Computed values

ωB97M-V/SMD//B3LYP-D4 gives the second transition state in the aqueous cleavage of the In-P bond of InCl2(H2O)-PH2 (a cluster model of InP) by HF (3 further explicit waters, etchant at 1 mol/L, a path on which the metal first binds the new group; at this point: H transfer) an In-P WBO (bond to leaving group) of 0.74, an IAO partial charge of the central In of 1.19 e and an IAO charge on the leaving P of 0.05 e. ωB97M-V/SMD//B3LYP-D4 predicts that the second transition state in the aqueous oxidation of the In-P bond of InCl2(H2O)-PH2 (a cluster model of InP) by H2O2 (3 further explicit waters, etchant at 1 mol/L, multistep oxidation; at this point: In-O forms and H transfer) has an In-P WBO (bond to leaving group) of 0.56, an IAO partial charge of the central In of 1.21 e, an IAO charge on the leaving P of 0.24 e and a Wiberg index for the partially formed In-O bond of 0.09.